First-principles data

Q: What does HSE06 give for Ag substituting for Co in Co2FeAl in Fm-3m (6.25% Ag)?
A: The density of states within about 0.4 eV of the Fermi level is 0.312 states/eV per atom, the spin polarisation near the Fermi level is -11.54 %, the net spin moment of the cell is 42.27 μB and the largest spin moment on one atom is 3.233 μB.

Q: What does HSE06 give for a neutral vacant Te site (site 2 of 2) in Y6Si2SbTe3 in P-1, triclinic (36-atom cell)?
A: The density of states within about 0.4 eV of the Fermi level is 0.260 states/eV per atom.

Task: estimate the rev-vdW-DF2 result for a substitutional W impurity at the Ta site (next to 12 Pd) in Ta3Pd7Au2 in I4/mmm, tetragonal (1 in 6).
Answer: density of states within about 0.4 eV of the Fermi level 0.536 states/eV per atom

Q: What does r2SCAN+SOC give for a neutral N vacancy (site 3 of 7) in HfZr5NbN7 in R3m (42-atom cell)?
A: The density of states within about 0.4 eV of the Fermi level is 0.314 states/eV per atom.

Q: What does HSE06 give for a neutral vacant Al site in Sr2FeAlO6 in P4/mmm, tetragonal (40-atom cell)?
A: The density of states within about 0.4 eV of the Fermi level is 0.173 states/eV per atom, the spin polarisation near the Fermi level is 21.89 % and the largest spin moment on one atom is 3.051 μB.

Q: What does HSE06 give for a substitutional Eu impurity at the Sr site in SrBiAs in C2/c, monoclinic (1 in 10)?
A: The density of states within about 0.4 eV of the Fermi level is 0.267 states/eV per atom, the spin polarisation near the Fermi level is 0.78 %, the net spin moment of the cell is 6.97 μB and the largest spin moment on one atom is 6.979 μB.

Q: What does LDA give for W2RhCo in I4/mmm, tetragonal?
A: The density of states within about 0.4 eV of the Fermi level is 0.635 states/eV per atom.

Task: estimate the PBEsol result for a substitutional Au impurity at the Ru site (next to 6 Ru and 8 Zr) in Zr2Ru3In in P4/mmm, tetragonal (1 in 12).
Answer: density of states within about 0.4 eV of the Fermi level 0.359 states/eV per atom

Task: estimate the HSE06 result for a neutral Cu antisite on the La site (20-fold site) in La3Ir7Cu2 in C2/m, monoclinic (36-atom cell).
Answer: density of states within about 0.4 eV of the Fermi level 0.530 states/eV per atom

Task: estimate the r2SCAN+SOC result for a neutral Pd vacancy (site 1 of 5) in Sc3Pd12Sb in P4/mmm (32-atom cell).
Answer: density of states within about 0.4 eV of the Fermi level 0.435 states/eV per atom

Q: What does LDA give for Ti2VSi2Ge in Cmmm, orthorhombic?
A: The density of states within about 0.4 eV of the Fermi level is 0.697 states/eV per atom.

Task: estimate the PBEsol result for a substitutional As impurity at the Au site in A15 V3Au (1 in 8).
Answer: density of states within about 0.4 eV of the Fermi level 1.285 states/eV per atom

Task: estimate the PBEsol result for L12 AuCu3 in Pm-3m, cubic.
Answer: density of states within about 0.4 eV of the Fermi level 0.280 states/eV per atom

Task: estimate the r²SCAN result for a substitutional Ga impurity at the Sn site in PtAu2Sn3 in R-3c, rhombohedral (1 in 12).
Answer: density of states within about 0.4 eV of the Fermi level 0.358 states/eV per atom

Task: estimate the LDA result for a neutral vacant Ge site (next to 4 Ge, 2 Ta and 2 Ti) in TiTaCu2Ge4 in P4mm, tetragonal (32-atom cell).
Answer: density of states within about 0.4 eV of the Fermi level 0.362 states/eV per atom

Task: estimate the HSE06 result for Sc4BiSbS2 in C2/c, monoclinic.
Answer: density of states within about 0.4 eV of the Fermi level 0.384 states/eV per atom and energy of mixing from Sc2SbS and Sc2BiS in the Pmmn structure 1.427 meV/atom